According to r²SCAN+rVV10//rev-vdW-DF2, Ta(NH)I3_ad + H_ad → Ta(NH)I2_ad + HI_ad on TaN(10-11) (ε phase, N-terminated) (remark: the same calculation in rev-vdW-DF2 missed its lab check; a pose with a barely broken bond is lower; the barrier may be far too high, as the path may not begin at the reactant's lowest pose) has a ΔE‡ from the separately adsorbed reactants of 2.56 eV.
At the rev-vdW-DF2 level, the step RhH(CO)4* + H* → Rh(CO)4* + H2* on Rh(111) with a preadsorbed H coverage of 9.9 nm⁻² (1.01 nm² cell) (remark: this method missed its lab check on clean surfaces' barriers; an adsorbed state may be short-lived; it may split as it lands; the path may rise further; only an estimate, as no saddle converged) shows a ΔE‡ from the separately adsorbed reactants of 0.62 eV.
At the r²SCAN+rVV10//rev-vdW-DF2 level, the reaction H2O* + O* → 2 OH* on Mo(110) precovered with 8.0 O per nm² (1.12 nm² cell) (remark: the same calculation in rev-vdW-DF2 missed its lab check on clean surfaces' barriers; the layer rearranges into a higher form than its reference, and a lower one may exist) shows a ΔE‡ from the separately adsorbed reactants of 0.46 eV, an activation energy of the reverse reaction from the separately adsorbed products of 0.77 eV and a difference in gas-referenced transition-state energy between the covered and clean surfaces (covered − clean) of 0.61 eV.
At the optB88-vdW//rev-vdW-DF2 level, the reaction Zr(CH3O)(MeCp)2(CH3)* + H* → Zr(CH3O)(MeCp)(CH3)* + MeCpH* on Si-terminated ZrSi2(021) (axes c < a < b) (MeCpH: 1-methylcyclopentadiene) (remark: the same calculation in rev-vdW-DF2 missed its lab check; the path may rise further; only an estimate, as no saddle converged) shows a ΔE‡ from the separately adsorbed reactants of 2.23 eV.